Computed values

Formula & Symmetry & Method & Result \\
\hline
chalcopyrite NaPN2 & I-42d & r2SCAN & electronic permittivity by r2SCAN 3.78 \\
Cu2MgSiSe4 & Pmn21 & AMSET without the carriers' screening of phonons (r²SCAN's bands fitted to HSE06's, with spin-orbit coupling) & mobility of holes at 600 K by AMSET 15 cm²/(V s); peak power factor with holes at 600 K by AMSET 8.8 μW/(cm K²); Seebeck coefficient with 10¹⁹ holes per cm³ at 600 K by AMSET 400 μV/K; peak figure of merit with holes at 600 K for an assumed lattice 0.34; mobility of holes at 600 K by AMSET along the second-best axis 8 cm²/(V s); rate at which polar phonons scatter holes in the pure crystal at 600 K 113.2 per ps \\